Calculated properties

Task: estimate the r2SCAN result for Mn2IrCo2PdGa2 [P-4m2] (at 8 GPa) (remark: doubtful: two programs disagree under PBEsol).
Answer: index of refraction at 589 nm 3.890 and extinction coefficient κ (λ = 589 nm) 2.584

Q: What does r2SCAN give for B4N2PAs [Cm]?
A: The heat of formation is -0.10 eV/atom.

Q: What does PBEsol give for CoCaF5 [C2/m] (-2% (001) biaxial strain)?
A: The magnetic moment is 0.00 μB/atom.

Q: What does r2SCAN give for PtFe3 [P2/m] (remark: doubtful: it includes the strain energy of another functional's geometry)?
A: The heat of formation is -0.13 eV/atom.

Task: estimate the rVV10 result for Ga2Te5 (digallium pentatelluride) [C2/c].
Answer: heat of formation -0.21 eV/atom

Task: estimate the CHGNet 0.3.0 (machine-learned potential) result for MgCuZn2O4 [I-42m].
Answer: V/N 12.3 A^3/atom

Q: What does MACE-MPA-0 (machine-learned potential) give for Ga3BP4 [Amm2]?
A: The heat of formation is -0.24 eV/atom.

Q: What does HSE06 give for RhBaSO6 [P312] ([0001], [11-20] shear strain component = +0.75%)?
A: The magnetic moment is 0.11 μB/atom.